Within rev-vdW-DF2, NH₂ adsorbed on the (211) face of rhodium with an existing adlayer of 1.7 acac/nm² (1.78 nm² cell, acac: acetylacetonate) (remark: this method missed its lab check on clean surfaces; the clean surface's cell may differ in width) is found to have an E_ads − E_ads(clean surface), positive if weaker of 0.07 eV.